Computed values

1. low-density amorphous InGaZnO4 (5.53 g/cm³), Zn atom (neighbours O at 1.99, 2.01, 2.01 and 2.05 Å; nearest metal Ga at 2.87 Å; 1.87 Å from the defect) at an O vacancy (charge +1; the missing O was bonded to 1 In, 1 Ga and 1 Zn; nearest metals Ga at 1.7 Å, Zn at 1.9 Å, In at 2.3 Å, Ga at 2.8 Å and Ga at 3.3 Å): HSE06 on r2SCAN geometries (remark: not checked against measurements; a learned potential made the glass; the isotropic part lacks core polarization; this form is never the stable one in HSE06) isotropic value of the ⁶⁷Zn hyperfine A tensor 50.7 MHz, ⁶⁷Zn hyperfine tensor eigenvalue closest to zero 42.0 MHz, principal value of A(⁶⁷Zn) with the second-largest magnitude 47.2 MHz, ⁶⁷Zn hyperfine principal value (largest in magnitude) 62.8 MHz